Simulation summary

Q: What does DFT (LDA) give for CaTlSbBr2Cl4 in C2 (remark: doubtful: it includes the strain energy of another functional's geometry)?
A: The excess enthalpy over a mechanical mixture of P312 CaTlSbCl₆ and P312 CaTlSbBr₆ is -0.740 meV per atom.